Pd5CuSe8 (I-4m2), neutral vacancy on the palladium sublattice (V_Pd) (6-fold site), supercell size: 28 atoms, reference: pure elements by PET-OMAD-S (machine-learned potential) => energy of formation 1.9 eV
ScIrBi (F-43m), neutral argon interstitial defect (Ar_i), supercell size: 24 atoms, reference: pure elements by r2SCAN => energy of formation 4.3 eV
ZrV3Mo2N6 (P3m1), neutral Zr vacancy, 48-atom cell, from the pure elements by PET-MAD-S 1.6 (machine-learned potential) => energy of formation 1.6 eV
Cd6SSe5 (Cmmm), neutral vacancy on the cadmium sublattice (V_Cd) (site 4 of 4), supercell size: 24 atoms, reference: pure elements by r2SCAN => energy of formation 2.7 eV